Computed values

Within r²SCAN, the germanium–oxygen complex (Ge_Si–O_i) in α-quartz SiO2 (charge state 0) (remark: such values missed their lab check) is found to have an initial-state ΔBE(O 1s) vs. defect-free crystal (single atom at r = 3.0 Å from defect center) of 0.14 eV, an initial-state ΔBE(O 1s) vs. defect-free crystal (single atom at r = 3.2 Å from defect center) of -0.08 eV, an initial-state ΔBE(O 1s) vs. defect-free crystal (single atom at r = 3.4 Å from defect center) of 0.09 eV, an O 1s BE(defective) − BE(pristine), initial state only, 2-atom mean for the lower-valued of 2 kinds of site at 3.5 Å from the defect centre of -0.14 eV, an O 1s BE shift vs. defect-free bulk in the initial-state approximation (single atom 3.5 Å from the defect centre, higher-valued of 2 environments at this distance) of 0.01 eV and a Si 2p binding energy shift from the defect-free crystal in the initial-state approximation, for one atom 3.6 Å from the defect centre (lower value of 2 site types at this distance) of -0.01 eV.